Na2CuAlP2 in Ibam, No. 72 / vdW-DF3-opt2 / net magnetic moment μ: 0.00 μB per atom
ilmenite-type ZnGeO3 in R-3 / DFT (r2SCAN) / V/N: 9.9 A^3/atom
Ti4Mo2TcAg in P4mm, No. 99 / DFT (PBE) / formation enthalpy: -0.18 eV atom⁻¹
HfTiNb2 in Fm-3m, No. 225 / DFT (r2SCAN) / maximum on-site magnetic moment: 0.71 μ_B / magnetisation μ0M: 0.18 T / absolute value of the spin polarization at EF: 9 % / energetic preference for ferromagnetism over the lowest-lying alternative ordering: 29 meV per magnetic atom
PbSiO4 in I4_1/amd, No. 141 / a calculation of effective masses (r2SCAN on HSE06's structure, without spin-orbit coupling) / hole effective mass in the lightest direction: 2.51 m0 / maximum eigenvalue of the hole effective-mass tensor: 7.64 m0 / splitting between the top two valence bands at the VBM: 0.14 eV / smallest splitting between the lowest and next conduction bands near the conduction band minimum: 1.93 eV / minimum VB1–VB2 splitting over states near the VBM: 0.11 eV
BaGa2Te4 in I-4, No. 82 / r2SCAN+rVV10 / V/N: 36.1 A^3/atom
LaNi2H5 in Cmm2, No. 35 / DFT (r2SCAN) / formation enthalpy: -0.42 eV atom⁻¹
CsGe2SiP3 in Pmc2_1, No. 26 / r2SCAN+rVV10 / theoretical E_gap: 1.78 eV
Sr(ClO2)2 in C2, No. 5 / DFT (r2SCAN) / crystal density: 3.24 g/cc / atomization energy per atom: 3.06 eV atom⁻¹ [lab value: Sr(ClO2)2 (phase not stated): density = 3.23 g/cm³ (298 K)]
Na2Ba2OTe2 in I4/mmm / r2SCAN+rVV10 / formation enthalpy: -1.90 eV atom⁻¹
Ba2P7Br in P2_1/m, No. 11 / r2SCAN+rVV10 / relative weight of four-phonon processes in the scattering of heat-conducting phonons at 300 K (r2SCAN Boltzmann transport): 14 % / κL along the highest-κ direction at 300 K (r2SCAN, BTE): 1.30 W/m·K
AuI in P-6m2, No. 187 / DFT (r2SCAN) / formation enthalpy: 0.13 eV atom⁻¹ [lab value: AuI (P42/ncm): formation enthalpy = 0.2 kcal/mol (298 K)]